Simulation summary

Si(100)-(2×1), with one NH2 and one H on each dimer, and every NH2 on the same side of the row, reaction Si-H* + Hf(NEtMe)4 → Si-Hf(NEtMe)3* + HNEtMe (Hf(NEtMe)4 = tetrakis(ethylmethylamido)hafnium), 1.18 nm² cell by r2SCAN+rVV10 (remark: crowded by its periodic images) => d_TS(H–N) of the bond formed in the reaction 1.30 Å, d_TS(Hf–Si) of the bond formed in the reaction 4.49 Å, Si–H separation at the saddle point for the bond that breaks 1.89 Å, lower bound on the saddle-point imaginary frequency 945 cm⁻¹